Computed values

We ran r²SCAN+rVV10 on sodium bismuthide [P3̄c1] and found that its average Bader volume of Na is 12.4 Å3 and its average Bader volume of Bi is 83.7 Å3.
When Bi₂OSe₂ [Ibam] is calculated with r2SCAN, the volume is 24 Å³ per atom.
We ran r2SCAN on HoRu₂Ge₂ [I4/mmm] and found that its Im ε_inter at ħω = 0.5 eV is 29, its Im ε_inter at ħω = 0.75 eV is 35, its Im ε_inter at ħω = 1 eV is 19, its Im ε_inter at ħω = 1.25 eV is 13, its Im ε_inter at ħω = 1.5 eV is 10 and its Im ε_inter at ħω = 2 eV is 16.
We ran r2SCAN on Ni2NbSb [P63/mmc] and found that its computed energy gap including spin-orbit interaction is 0.00 eV.
When WCr₄Ru [F4̄3m] is calculated with r2SCAN, the average Bader volume of W is 16.2 Å3, the average Bader volume of Cr is 10.5 Å3 and the average Bader volume of Ru is 16.8 Å3.
When BaLaMnSe3 [Cmcm] is calculated with r²SCAN+rVV10, the magnetisation μ_0M is 0.28 T and the spin polarization at the Fermi level is -85 %.
When Ca₄Mn₃SbO₁₂ [P1̄] is calculated with r²SCAN+U, the d ln μ/d ln V of the magnetic moment μ is 0.52 and the bulk modulus B is 176 GPa.
When KSr3Br7 [Cmcm] is calculated with r²SCAN+rVV10, the mean net atomic charge of K from Bader analysis is 0.84 e, the mean net atomic charge of Sr from Bader analysis is 1.62 e and the mean net atomic charge of Br from Bader analysis is -0.81 e.
When Tl₃Y₂NpS₆ [C2/m] is calculated with r²SCAN+rVV10, the shortest Y–S distance is 2.75 Å, the shortest Np–S distance is 2.80 Å and the shortest Tl–S distance is 3.19 Å.
We ran r2SCAN on Rb₃ZnF₆ [I4/m] and found that its shortest Zn–F distance is 1.89 Å and its shortest Rb–F distance is 2.67 Å.
When ScFeNiP2 [I-4m2] is calculated with r2SCAN, the Sc-site V_zz is -1.34 ×10²¹ V/m², the η_Q(Sc) is 0.00, the magnitude of e²qQ/h at the Sc site is 7.15 MHz, the highest pure quadrupole resonance frequency of scandium is 1.53 MHz, the Fe-site V_zz is 0.66 ×10²¹ V/m² and the η_Q(Fe) is 0.00.
We ran r2SCAN on DyNi₂P₂ [I4/mmm] and found that its reflectance at 450 nm is 43 %, its reflectance at 550 nm is 43 %, its reflectance at 633 nm is 46 % and its reflectance at 650 nm is 48 %.